With r2SCAN + spin-orbit coupling, we obtain for Nb3MnGa2C2 (P3m1) a magnetic anisotropy constant of 0.41 MJ/m³, a magnetic anisotropy energy of 0.28 meV per magnetic atom, a magnetic anisotropy field of 3.2 T, a magnetic hardness parameter of 2.25 and a bound on the energy product of 20 kJ/m³.